First-principles data

## hafnium(IV) carbide (HfC) (No. 225), Os diffusing by the vacancy mechanism, Hf-site substitutional–vacancy pair, vacancy also on the Hf site
PBEsol on r2SCAN geometries results
remark: the same calculation in r2SCAN missed its lab check; a lower path may be missing
extrinsic diffusion activation energy (fixed vacancy concentration): 4.17 eV

## AlNTi2 (No. 194), Hf diffusing by the vacancy mechanism, Al-site substitutional–vacancy pair, vacancy also on the Al site
optB86b-vdW on r2SCAN geometries results
remark: the same calculation in r2SCAN missed its lab check; an upper bound
extrinsic diffusion activation energy (fixed vacancy concentration): 0.75 eV

## trinickel silicide (Ni3Si) (No. 221), W diffusing by the vacancy mechanism, Ni-site substitutional–vacancy pair, vacancy also on the Ni site
RPBE on r2SCAN geometries results
remark: the same calculation in r2SCAN missed its lab check; an upper bound
extrinsic diffusion activation energy (fixed vacancy concentration): 0.64 eV

## zirconium(III) nitride (ZrN) (No. 225), Ca diffusing by the vacancy mechanism, Zr-site substitutional–vacancy pair, vacancy also on the Zr site
RPBE on r2SCAN geometries results
remark: the same calculation in r2SCAN missed its lab check
extrinsic diffusion activation energy (fixed vacancy concentration): 4.12 eV

## CoSi2 (Fm-3m), Y migration by the vacancy mechanism, on Co's site, paired with a vacancy of Co
PBEsol on r2SCAN geometries results
remark: the same calculation in r2SCAN missed its lab check
extrinsic diffusion activation energy (fixed vacancy concentration): 1.19 eV

## Al3Ni2 (No. 164), Si diffusing by the vacancy mechanism, Al-site substitutional–vacancy pair, vacancy also on the Al site
optB86b-vdW on r2SCAN geometries results
remark: the same calculation in r2SCAN missed its lab check
extrinsic diffusion activation energy (fixed vacancy concentration): 0.85 eV

## divanadium nitride (V2N) (No. 162), Sb diffusing by the vacancy mechanism, V-site substitutional–vacancy pair, vacancy also on the V site
r2SCAN results
remark: this method missed its lab check
extrinsic diffusion activation energy (fixed vacancy concentration): 1.97 eV

## WSi2 (I4/mmm), Cd migration by the vacancy mechanism, on Si's site, paired with a vacancy of Si
optB86b-vdW on r2SCAN geometries results
remark: the same calculation in r2SCAN missed its lab check; may not be converged with the cell's size
extrinsic diffusion activation energy (fixed vacancy concentration): 0.78 eV

## gold dialuminide (AuAl2) (No. 225), In diffusing by the vacancy mechanism, Al-site substitutional–vacancy pair, vacancy also on the Al site
RPBE on r2SCAN geometries results
remark: the same calculation in r2SCAN missed its lab check
extrinsic diffusion activation energy (fixed vacancy concentration): 0.68 eV

## VN (P-6m2), In migration by the vacancy mechanism, on V's site, paired with a vacancy of V
r2SCAN results
remark: this method missed its lab check; a structure wasn't relaxed in its final electronic state
extrinsic diffusion activation energy (fixed vacancy concentration): 1.73 eV

## hafnium diboride (HfB2) (No. 191), Sc diffusing by the vacancy mechanism, Hf-site substitutional–vacancy pair, vacancy also on the Hf site
PBEsol on r2SCAN geometries results
remark: the same calculation in r2SCAN missed its lab check; may not be converged with the cell's size
extrinsic diffusion activation energy (fixed vacancy concentration): 6.75 eV

## RuSi (Pm-3m), Cu migration by the vacancy mechanism, on Ru's site, paired with a vacancy of Ru
RPBE on r2SCAN geometries results
remark: the same calculation in r2SCAN missed its lab check; an upper bound
extrinsic diffusion activation energy (fixed vacancy concentration): 3.16 eV

## dipalladium silicide (Pd2Si) (No. 189), Au diffusing by the vacancy mechanism, Pd-site substitutional–vacancy pair, vacancy also on the Pd site
r2SCAN results
remark: this method missed its lab check
extrinsic diffusion activation energy (fixed vacancy concentration): 0.99 eV

## zirconium boride (ZrB2) (No. 191), Y diffusing by the vacancy mechanism, Zr-site substitutional–vacancy pair, vacancy also on the Zr site
RPBE on r2SCAN geometries results
remark: the same calculation in r2SCAN missed its lab check; may not be converged with the cell's size
extrinsic diffusion activation energy (fixed vacancy concentration): 5.95 eV

## tantalum diboride (TaB2) (No. 191), Ga diffusing by the vacancy mechanism, Ta-site substitutional–vacancy pair, vacancy also on the Ta site
PBEsol on r2SCAN geometries results
remark: the same calculation in r2SCAN missed its lab check
extrinsic diffusion activation energy (fixed vacancy concentration): 4.58 eV

## dinickel silicide (Ni2Si) (No. 62), Pd diffusing by the vacancy mechanism, substitutional on the Ni site, paired with a Ni vacancy, b < a < c setting
RPBE on r2SCAN geometries results
remark: the same calculation in r2SCAN missed its lab check
extrinsic diffusion activation energy (fixed vacancy concentration): 1.10 eV

## IrO2 (P42/mnm), Hf migration by the vacancy mechanism, on Ir's site, paired with a vacancy of Ir
RPBE on r2SCAN geometries results
remark: the same calculation in r2SCAN missed its lab check; a structure wasn't relaxed in its final electronic state
extrinsic diffusion activation energy (fixed vacancy concentration): 4.06 eV

## molybdenum hemicarbide (Mo2C) (No. 60), Ga diffusing by the vacancy mechanism, replacing molybdenum, paired with a molybdenum vacancy, with a < c < b
RPBE on r2SCAN geometries results
remark: the same calculation in r2SCAN missed its lab check
extrinsic diffusion activation energy (fixed vacancy concentration): 2.45 eV

## titanium monosilicide (TiSi) (No. 62), Sc diffusing by the vacancy mechanism, on the Ti site, paired with a V_Ti, axes b < c < a
r2SCAN results
remark: this method missed its lab check
extrinsic diffusion activation energy (fixed vacancy concentration): 3.17 eV

## ScAl (Pm-3m), Li migration by the vacancy mechanism, on Sc's site, paired with a vacancy of Sc
PBEsol on r2SCAN geometries results
remark: the same calculation in r2SCAN missed its lab check; the whole cell distorts, so it may depend on the cell's size; an upper bound
extrinsic diffusion activation energy (fixed vacancy concentration): 1.75 eV

## Ta2AlC (P63/mmc), Bi migration by the vacancy mechanism, on Al's site, paired with a vacancy of Al
optB86b-vdW on r2SCAN geometries results
remark: the same calculation in r2SCAN missed its lab check; may not be converged with the cell's size
extrinsic diffusion activation energy (fixed vacancy concentration): 0.16 eV

## Ru2Al3 (I4/mmm), Hf migration by the vacancy mechanism, starting from Hf on Ru's site and a vacancy of Ru, whose lowest pair has Hf moved to Al's site
r2SCAN results
remark: this method missed its lab check; an upper bound
extrinsic diffusion activation energy (fixed vacancy concentration): 2.88 eV

## tantalum(III) nitride (TaN) (No. 189), K diffusing by the vacancy mechanism, Ta-site substitutional–vacancy pair, vacancy also on the Ta site
PBEsol on r2SCAN geometries results
remark: the same calculation in r2SCAN missed its lab check; may not be converged with the cell's size
extrinsic diffusion activation energy (fixed vacancy concentration): 4.48 eV

## IrAl (Pm-3m), Ru migration by the vacancy mechanism, on Ir's site, paired with a vacancy of Ir
optB86b-vdW on r2SCAN geometries results
remark: the same calculation in r2SCAN missed its lab check; an upper bound
extrinsic diffusion activation energy (fixed vacancy concentration): 4.98 eV

## nickel monoaluminide (NiAl) (No. 221), Re diffusing by the vacancy mechanism, Ni-site substitutional–vacancy pair, vacancy also on the Ni site
RPBE on r2SCAN geometries results
remark: the same calculation in r2SCAN missed its lab check
extrinsic diffusion activation energy (fixed vacancy concentration): 3.28 eV

## molybdenum monophosphide (MoP) (No. 187), Rh diffusing by the vacancy mechanism, Mo-site substitutional–vacancy pair, vacancy also on the Mo site
PBEsol on r2SCAN geometries results
remark: the same calculation in r2SCAN missed its lab check
extrinsic diffusion activation energy (fixed vacancy concentration): 3.73 eV

## ZrSi2 (Cmcm), Mg migration by the vacancy mechanism, on Si's site, paired with a vacancy of Si, axes c < a < b
optB86b-vdW on r2SCAN geometries results
remark: the same calculation in r2SCAN missed its lab check
extrinsic diffusion activation energy (fixed vacancy concentration): 1.15 eV

## AlN2Ti (No. 141), Ir diffusing by the vacancy mechanism, ordered-alloy cell, substitutional defect at N as a complex with a N monovacancy
RPBE on r2SCAN geometries results
remark: the same calculation in r2SCAN missed its lab check
extrinsic diffusion activation energy (fixed vacancy concentration): 2.14 eV

## dititanium nitride (Ti2N) (No. 136), K diffusing by the vacancy mechanism, Ti-site substitutional–vacancy pair, vacancy also on the Ti site
optB86b-vdW on r2SCAN geometries results
remark: the same calculation in r2SCAN missed its lab check
extrinsic diffusion activation energy (fixed vacancy concentration): 1.47 eV

## TiC (Fm-3m), Ca migration by the vacancy mechanism, on Ti's site, paired with a vacancy of Ti
RPBE on r2SCAN geometries results
remark: the same calculation in r2SCAN missed its lab check; an upper bound; a lower path may be missing
extrinsic diffusion activation energy (fixed vacancy concentration): 2.64 eV

## TaC (Fm-3m), Rh migration by the vacancy mechanism, on C's site, paired with a vacancy of C
r2SCAN results
remark: this method missed its lab check
extrinsic diffusion activation energy (fixed vacancy concentration): 2.99 eV

## titanium carbosilicide (Ti3SiC2) (No. 194), Re diffusing by the vacancy mechanism, Si-site substitutional–vacancy pair, vacancy also on the Si site
RPBE on r2SCAN geometries results
remark: the same calculation in r2SCAN missed its lab check
extrinsic diffusion activation energy (fixed vacancy concentration): 0.94 eV